Calculated properties

* a Si dangling bond (backed by three O) near the interface of SiO2 on the polar faces of 4H-SiC, 4.6 Å into the amorphous SiO2 from interface 1, the Si face, (0001), of 4H-SiC against SiO2, total charge 0, reaction: Si-H + H2S → Si-SH + H2: r2SCAN + harmonic transition-state theory (remark: one path at one site in one model; an end point may not be fully relaxed; the path dips below its end; the products have a lower arrangement; only H's modes are counted; no tunnelling; not checked against measurements) reverse H/D kinetic isotope effect at 125 °C 1.9, reverse H/D kinetic isotope effect at 400 °C 2.0
* O dangling bond with one Si back-bond near the SiO2/Si0.5Ge0.5(001) interface, with the Si0.5Ge0.5 strained to Si, 5.3 Å into the amorphous SiO2 from interface 1, total charge 0, reaction: O-H + H′2 → O-H′ + HH′: r2SCAN + harmonic transition-state theory (remark: one path at one site in one model; the products have a lower arrangement; only H's modes are counted; no tunnelling; the same calculation in HSE06 missed its lab check) reverse H/D kinetic isotope effect at 125 °C 3.0, reverse H/D kinetic isotope effect at 400 °C 2.5
* threefold-coordinated Ge with two Si and one Ge neighbours and an unpaired dangling bond, near SiO2 on relaxed Si0.25Ge0.75(001), 1.4 Å into the Si0.25Ge0.75 from interface 1, total charge 0, reaction: Ge• + NH3 → Ge-NH2 + H: r2SCAN + harmonic transition-state theory (remark: one path at one site in one model; the released atom ends up bonded, not free; an end point may not be fully relaxed; the products have a lower arrangement; only H's modes are counted; no tunnelling; not checked against measurements) reverse H/D kinetic isotope effect at 125 °C 2.4, reverse H/D kinetic isotope effect at 400 °C 1.8
* silicon dangling bond with two O back-bonds and one Si back-bond near the SiO2/Si(110) interface, 1.4 Å into the amorphous SiO2 from interface 1, total charge 0, reaction: Si-H + HCl → Si-Cl + H2: r2SCAN + harmonic transition-state theory (remark: one path at one site in one model; the products have a lower arrangement; only H's modes are counted; no tunnelling; not checked against measurements) reverse H/D kinetic isotope effect at 125 °C 2.0, reverse H/D kinetic isotope effect at 400 °C 1.9
* near-interface V_O, SiO2 on the polar faces of Al0.25Ga0.75N, 5.9 Å into the amorphous SiO2 from interface 1, the metal face, (0001), of Al0.25Ga0.75N against SiO2, total charge 0, reaction: among the atoms of Si-Si + H2, a step that breaks H-H and forms Si-H and Si-H: r2SCAN + harmonic transition-state theory (remark: one path at one site in one model; a more direct path may be much lower; may include a change elsewhere in the stack; only H's modes are counted; no tunnelling; not checked against measurements) reverse H/D kinetic isotope effect at 125 °C 2.6, reverse H/D kinetic isotope effect at 400 °C 1.9